Simulation summary

crystal & system & functional & remark & result \\
\hline
clean (110) surface of molybdenum & reaction MoO2Br2 → MoO2Br* + Br* at a full inhibitor layer of acetic acid (bound by AcOH → C2H3O* + O* + ½ H2; 3.9 per nm²), less one molecule per cell,, 1.54 nm² supercell & r2SCAN+rVV10 & not checked against measurements & reaction energy (from the separated reactants to the adsorbed products) -3.28 eV \\
H-transfer step from adsorbed CHCCC to the Ru(10-15) surface, CHCCC* → CCCC* + H* & - & RPBE//rev-vdW-DF2 & not checked against measurements & reaction energy (each species adsorbed separately) -0.01 eV \\
low-cristobalite SiO$_2$(101) with 4.9 single silanol groups per square nanometre & reaction O-Hf(C5H5)(NMe2)2* → O-HfH(C5H5)(NMe2)* + MeN=CH2 (β-hydride elimination; following O-H* + HfCp(NMe2)3 → O-Hf(C5H5)(NMe2)2* + HNMe2; the grafted Hf is bonded to one O of the surface), 1.63 nm² surface cell & r2SCAN+rVV10 & not checked against measurements & reaction energy (to the separated products) 2.43 eV; reaction energy (to the separated products, at the best site found) 2.38 eV; reaction energy (to the adsorbed products, before desorption) 1.73 eV; desorption energy of the gaseous product 0.69 eV \\
surface reaction CH$_2$CHCCH$_2$* + O* ⟶ CH$_2$CCHCH* + OH* on the Ir(111) slab & - & RPBE//rev-vdW-DF2 & not checked against measurements & reaction energy (each species adsorbed separately) 0.33 eV \\